{"formula": "In-Ga-Zn oxide (amorphous, 3:2:1 metal atomic ratio)", "case": "In atom (bonded to 5 O at 2.06 to 2.32 Å) (the higher in coupling of 2 such), defect-free, quenched sample 7", "xc": "r2SCAN with semicore states", "remark": "such values missed their lab check, which had only other elements; a learned potential made the glass", "quadrupole coupling C_Q of ¹¹⁵In [MHz]": 497}
{"formula": "amorphous In-Ga oxide (In:Ga = 1:1)", "case": "In atom (bonded to 5 O; 3.73 Å from the defect) at an O vacancy (charge +2; the missing O was bonded to 1 In and 2 Ga; nearest metals In at 2.4 Å, Ga at 2.9 Å, In at 3.3 Å, Ga at 3.4 Å and Ga at 3.5 Å)", "xc": "r2SCAN meta-GGA", "remark": "such values missed their lab check, which had only other elements; a learned potential made the glass; includes a lasting rearrangement of the glass; the sign means little, as η is near 1", "quadrupole coupling C_Q of ¹¹⁵In [MHz]": -107, "field-gradient asymmetry η": 0.94}
{"formula": "In-Ga-Zn oxide (amorphous, 3:1:1 metal atomic ratio)", "case": "In atom (with a share of the trapped electrons; neighbours O at 2.01, 2.15, 2.17 and 2.36 Å; nearest metal Ga at 2.63 Å; 1.63 Å from the defect) at an O vacancy with one H 4.0 Å away (charge -1; as H on metal; the missing O was bonded to 2 In and 2 Zn; the metals nearest to the vacant site are Ga at 1.6 Å, In at 1.6 Å, Zn at 2.1 Å, Ga at 3.2 Å and Zn at 3.4 Å)", "xc": "LAK on r2SCAN geometries", "remark": "such values missed their lab check, which had only other elements; a learned potential made the glass; it may ionize in a larger cell; metals trap two of the electrons, and in HSE06 such forms are almost never as stable as charge +1", "quadrupole coupling C_Q of ¹¹⁵In [MHz]": 209, "field-gradient asymmetry η": 0.62}
{"formula": "non-crystalline In-Zn oxide of metal composition In:Zn = 2:1", "case": "In atom (bonded to 5 O; to 6 O without the defect; 2.54 Å from the defect) at an O vacancy (charge +2; the missing O was bonded to 4 In; nearest metals In at 2.1 Å, In at 2.3 Å, In at 2.5 Å, In at 2.6 Å and In at 3.3 Å)", "xc": "HSE06 on r2SCAN geometries", "remark": "such values missed their lab check, which had only other elements; a learned potential made the glass", "quadrupole coupling C_Q of ¹¹⁵In [MHz]": 289}
{"formula": "In-Ga-Zn oxide (amorphous, 5:1:3 metal atomic ratio)", "case": "In atom (bonded to 5 O; to 6 O without the defect; 2.67 Å from the defect) at interstitial H (charge -1; as a hydroxyl; nearest metals Ga at 2.3 Å, Zn at 2.4 Å, In at 2.7 Å, Zn at 2.8 Å and In at 2.9 Å)", "xc": "LAK on r2SCAN geometries", "remark": "such values missed their lab check, which had only other elements; a learned potential made the glass; it may ionize in a larger cell; metals trap two of the electrons, and in HSE06 such forms are almost never as stable as charge +1; includes a lasting rearrangement of the glass; the sign means little, as η is near 1", "quadrupole coupling C_Q of ¹¹⁵In [MHz]": -189}
{"formula": "In-Ga-Zn oxide (amorphous, 3:1:2 metal atomic ratio)", "case": "In atom (bonded to 5 O; to 6 O without the defect; 2.42 Å from the defect) at an O vacancy (charge +2; the missing O was bonded to 2 In and 1 Zn; nearest metals Zn at 2.2 Å, In at 2.3 Å, In at 2.4 Å, Zn at 2.7 Å and In at 3.0 Å)", "xc": "r2SCAN meta-GGA", "remark": "such values missed their lab check, which had only other elements; a learned potential made the glass; includes a lasting rearrangement of the glass", "quadrupole coupling C_Q of ¹¹⁵In [MHz]": 242, "field-gradient asymmetry η": 0.47}
{"formula": "non-crystalline In-Ga oxide of metal composition In:Ga = 3:1", "case": "In atom (bonded to 6 O; 3.78 Å from the defect) at an O vacancy with one H 3.2 Å away (charge -1; as H on metal; the missing O was bonded to 4 In; the metals nearest to the vacant site are In at 1.8 Å, In at 1.8 Å, In at 2.4 Å, In at 3.8 Å and In at 3.8 Å)", "xc": "LAK on r2SCAN geometries", "remark": "such values missed their lab check, which had only other elements; a learned potential made the glass; metals trap two of the electrons, and in HSE06 such forms are almost never as stable as charge +1", "quadrupole coupling C_Q of ¹¹⁵In [MHz]": 171}
{"formula": "amorphous In-Ga oxide (In:Ga = 2:1)", "case": "In atom (neighbours O at 2.12, 2.18, 2.19, 2.24 and 2.37 Å; H at 1.79 Å; nearest metal In at 3.20 Å; 1.79 Å from the defect) at an O vacancy holding one H (charge -1; as H on metal; the missing O was bonded to 2 In and 1 Ga; nearest metals Ga at 1.6 Å, In at 1.9 Å, In at 2.4 Å, In at 3.1 Å and Ga at 3.1 Å)", "xc": "r2SCAN meta-GGA", "remark": "such values missed their lab check, which had only other elements; a learned potential made the glass; metals trap two of the electrons, and in HSE06 such forms are almost never as stable as charge +1", "quadrupole coupling C_Q of ¹¹⁵In [MHz]": -242, "field-gradient asymmetry η": 0.42}
{"formula": "non-crystalline In-Zn oxide of metal composition In:Zn = 5:1", "case": "In atom (bonded to 6 O; to 5 O without the defect; 2.87 Å from the defect) at interstitial H (charge -1; as a hydroxyl; nearest metals Zn at 2.5 Å, Zn at 2.7 Å, In at 2.8 Å, In at 2.8 Å and In at 2.9 Å)", "xc": "HSE06 on r2SCAN geometries", "remark": "such values missed their lab check, which had only other elements; a learned potential made the glass; it may ionize in a larger cell; metals trap two of the electrons, and in HSE06 such forms are almost never as stable as charge +1", "quadrupole coupling C_Q of ¹¹⁵In [MHz]": 320}
{"formula": "In-Ga-Zn oxide (amorphous, 10:1:1 metal atomic ratio)", "case": "In atom (bonded to 5 O at 2.02 to 2.19 Å), defect-free, quenched sample 6", "xc": "r2SCAN with semicore states", "remark": "such values missed their lab check, which had only other elements; a learned potential made the glass", "quadrupole coupling C_Q of ¹¹⁵In [MHz]": -93}
{"formula": "In-Ga-Zn oxide (amorphous, 2:1:3 metal atomic ratio)", "case": "In atom (bonded to 6 O at 2.06 to 2.31 Å), defect-free, quenched sample 6", "xc": "LAK on r2SCAN geometries", "remark": "such values missed their lab check, which had only other elements; a learned potential made the glass", "quadrupole coupling C_Q of ¹¹⁵In [MHz]": -163}
{"formula": "In-Ga-Zn oxide (amorphous, 5:1:6 metal atomic ratio)", "case": "In atom (bonded to 5 O; 3.60 Å from the defect) at an O vacancy (charge 0; the missing O was bonded to 3 In; nearest metals In at 1.5 Å, In at 2.2 Å, In at 2.6 Å, In at 3.5 Å and Zn at 3.5 Å)", "xc": "HSE06 on r2SCAN geometries", "remark": "such values missed their lab check, which had only other elements; a learned potential made the glass; includes a lasting rearrangement of the glass", "quadrupole coupling C_Q of ¹¹⁵In [MHz]": -368}